gaseous GeH2Cl, name: chlorogermyl radical by G0W0@ωB97X-D3(BJ)//ωB97X-D3(BJ) (remark: not checked against measurements) → binding energy of the occupied level numbered 7 from the HOMO, degenerate sets counted once 13.5 eV, binding energy of the occupied level numbered 8 from the HOMO, degenerate sets counted once 13.7 eV, binding energy of the occupied level numbered 9 from the HOMO, degenerate sets counted once 17.9 eV, binding energy of the occupied level numbered 10 from the HOMO, degenerate sets counted once 18.6 eV, binding energy of the occupied level numbered 11 from the HOMO, degenerate sets counted once 25.1 eV
gaseous RhCp(CO)(PH3), name: carbonyl(cyclopentadienyl)(phosphine)rhodium by G0W0@ωB97X-D3(BJ)//ωB97X-D3(BJ) (remark: not checked against measurements) → binding energy of the occupied level numbered 7 from the HOMO, degenerate sets counted once 12.0 eV, binding energy of the occupied level numbered 8 from the HOMO, degenerate sets counted once 13.2 eV, binding energy of the occupied level numbered 9 from the HOMO, degenerate sets counted once 13.9 eV, binding energy of the occupied level numbered 10 from the HOMO, degenerate sets counted once 14.0 eV, binding energy of the occupied level numbered 11 from the HOMO, degenerate sets counted once 14.1 eV, binding energy of the occupied level numbered 12 from the HOMO, degenerate sets counted once 14.9 eV
gaseous CF3OO, name: trifluoromethylperoxyl radical by G0W0@ωB97X-D3(BJ)//ωB97X-D3(BJ) (remark: not checked against measurements) → binding energy of the occupied level numbered 7 from the HOMO, degenerate sets counted once 17.8 eV, binding energy of the occupied level numbered 8 from the HOMO, degenerate sets counted once 18.3 eV, binding energy of the occupied level numbered 9 from the HOMO, degenerate sets counted once 18.6 eV, binding energy of the occupied level numbered 10 from the HOMO, degenerate sets counted once 21.4 eV, binding energy of the occupied level numbered 11 from the HOMO, degenerate sets counted once 21.9 eV, binding energy of the occupied level numbered 12 from the HOMO, degenerate sets counted once 24.3 eV
gaseous IrH2, name: iridium dihydride by G0W0@ωB97X-D3(BJ)//ωB97X-D3(BJ) (remark: not checked against measurements) → binding energy of the occupied level numbered 7 from the HOMO, degenerate sets counted once 12.7 eV